Simulation summary

[MACE-MPA-0 (machine-learned potential)] tetragonal Al1 Ga4 In1 Ni6 (#139) (remark: without LO-TO splitting): highest zone-center phonon = 262 cm⁻¹
[DFT-PBEsol] PtPdAgSi (P4mm) (remark: without LO-TO splitting): highest zone-center phonon = 339 cm⁻¹
[DFT-PBEsol] rhombohedral Cd3 Mg1 S2 Se2 (#160), under biaxial strain of -2% in the (0001) plane (remark: without LO-TO splitting): highest zone-center phonon = 303 cm⁻¹
[PBEsol+D3] γ-H4NBr (P4/nmm) (remark: without LO-TO splitting): highest zone-center phonon = 3091 cm⁻¹; vs measured: H4NBr (phase II, disordered cubic (CsCl type), P-43m): highest zone-centre phonon 3135 cm⁻¹ (single crystal, 300 K, F2 N-H stretch (nu3), highest Raman-active fundamental, Raman scattering)